{"formula": "scission of surface-bound CF3C(O)CO into surface-bound CF3CO and CO on Ir(100)", "xc": "harmonic transition-state theory on rev-vdW-DF2", "remark": "this method missed its lab check on barriers", "log10(kf/s⁻¹) at 200 °C": 12.2, "log10(kf/s⁻¹) at 300 °C": 12.4, "log10(kf/s⁻¹) at 400 °C": 12.6, "log10 of the reverse rate constant in s⁻¹ at 300 °C, per site at unit coverages": -2.5}
{"formula": "Ru(CH2N5)(H2O)5+ + CH2N5- = Ru(CH2N5)2(H2O)4 + H2O (aqueous)", "case": "ligand, in any protonation state: 5-aminotetrazolate", "xc": "PBE0-D3(BJ)/SMD//B3LYP-D4 with 12 explicit outer waters", "remark": "the same calculation in ωB97M-V/SMD missed its lab check; the method's mean absolute error on like measurements is 3.3 log units", "log K for binding at 25 °C": 7.5}
{"formula": "non-crystalline In–Ga–Zn oxide with [In]:[Ga]:[Zn] = 2:1:2", "case": "In atom (bonded to 5 O; 2.72 Å from the defect) at interstitial H (charge -1; as a hydroxyl; nearest metals In at 2.6 Å, In at 2.7 Å, Ga at 2.7 Å, In at 2.8 Å and In at 3.0 Å)", "xc": "r2SCAN", "remark": "not checked against measurements; a learned potential made the glass; it may ionize in a larger cell; metals trap two of the electrons, and in HSE06 such forms are almost never as stable as charge +1; includes a lasting rearrangement of the glass; without the cell's charged background, about 0.2 eV higher per unit of positive charge; with the core hole its sign may differ", "initial-state In 1s core-level binding energy shift relative to the In average in the defect-free film [eV]": 0.44, "change in the atom's initial-state In 1s binding energy on introducing the defect [eV]": 0.01}
{"formula": "amorphous In-Ga-Zn oxide (In:Ga:Zn = 3:2:1)", "case": "O atom (neighbours Ga at 1.83 Å (which has 4 O), Zn at 2.00 Å (5 O), In at 2.38 Å (6 O), In at 2.38 Å (5 O); 2.33 Å from the defect) at an O vacancy (charge +2; the missing O was bonded to 1 In, 1 Ga and 2 Zn; nearest metals Ga at 2.3 Å, Zn at 2.3 Å, Zn at 2.5 Å, In at 2.6 Å and Zn at 3.1 Å)", "xc": "HSE06 on r²SCAN geometries", "remark": "such values missed their lab check; a learned potential made the glass; the sign means little, as η is near 1", "oxygen-17 quadrupolar coupling C_Q [MHz]": 3.62, "ηQ": 0.86}
{"formula": "β-Si3N4(0001) (NH2: 6.0 nm⁻², NH: 6.0 nm⁻²)", "case": "band of the scissor of NH2 bonded to Si (mixed with the scissor of NH2 bonded to Hf and Si; one mode per cell) at the reacting site after the step N-H* + N-HfCl3* → (N)2HfCl2* + HCl (earlier: HfCl4 binds at N-H and loses Cl as HCl), 1.5 nm² cell", "xc": "PBEsol", "remark": "such values missed their lab check in r2SCAN+rVV10; another conformer than in r2SCAN+rVV10; the product may have lower forms", "harmonic wavenumber [cm⁻¹]": 1443}
{"formula": "Mo impurity at the coincidence-matched Cu(111)/Ta(110) (bcc) heterointerface", "case": "one solute atom per 0.78 nm², matched at 14:10 surface cells, rotated by 10.2°, Ta strained by 3.1% and -2.7%", "xc": "RPBE", "remark": "not checked against measurements; an idealized interface, with no sites tried inside the Ta", "segregation energy at the preferred site with respect to the substitutional position in bulk Cu (negative = exothermic) [eV]": -1.14}
{"formula": "RuSi (ruthenium monosilicide)", "sg": "Pm-3m", "case": "Ca diffusion by exchange with a vacancy, on Ru's site, paired with a vacancy of Ru, rich limits set by the pure elements or spontaneous vacancies, ignoring other compounds", "xc": "optB86b-vdW on r²SCAN geometries", "remark": "the same calculation in r2SCAN missed its lab check; may not be converged with the cell's size; an upper bound; diffusion in real samples may be far faster", "activation energy of diffusion with equilibrium vacancies, Ru-rich [eV]": 4.26, "activation energy of diffusion with equilibrium vacancies, Si-rich [eV]": 3.66}
{"formula": "α-quartz GeO2", "sg": "P3121", "case": "S on O's site, net spin 0 μB at charge +2 and 1 μB at charge +1, in a metastable form at charge +1", "xc": "r2SCAN", "remark": "it has rearranged away from the named sites; the same atoms are lower as another defect; the carrier changes its orbital on the way; such barriers missed their lab check, and real ones can be far lower", "nonradiative electron capture barrier in the Marcus approximation, charge state +2 before capture [eV]": 0.07, "height of the crossing point above the initial-state minimum in the configuration coordinate diagram, hole capture at q = +1 [eV]": 0.10, "Marcus barrier height for hole trapping at the defect with charge +1 [eV]": 0.06}